According to r2SCAN+rVV10 with HSE06 band edges, the ZrSiO4(101)–Rh(001) interface has an n-type Schottky barrier of 3.18 eV.
According to r2SCAN with HSE06 band edges, Gd3Si5 on Si(110), with segregated In (remark: this method failed a lab check: a barrier's change on adding atoms; 4f levels left out) has an n-type Schottky barrier of 0.515 eV and a p-type Schottky barrier of 0.604 eV.
At the r2SCAN with hybrid band edges level, amorphous Hf0.7Ca0.3O1.7 on GaN (remark: a learned potential made the glass; this method failed a lab check: barrier for electrons) shows a conduction band offset E_c(Hf0.7Ca0.3O1.7) − E_c(GaN) of 2.07 eV.
At the r2SCAN with hybrid band edges level, the a-GaScO3/4H-SiC insulator-semiconductor interface (remark: a learned potential made the glass; this method failed a lab check: barrier for electrons) shows a conduction band offset E_c(GaScO3) − E_c(4H-SiC) of 0.153 eV.